Computed values

Formula & System & Method & Shortest distance from the molecule's H to the surface's Cu [Å] & Bader charge of the adsorbate [e] \\
\hline
bare Cu(111) & H2O adsorbed on a full inhibitor layer of butyl(dimethylamino)dimethylsilane (bound by SiMe2(nBu)(NMe2) → SiC8H20N* + ½ H2; 1.3 per nm²), 1.48 nm² cell & r²SCAN+rVV10 & 2.69 & -0.06 \\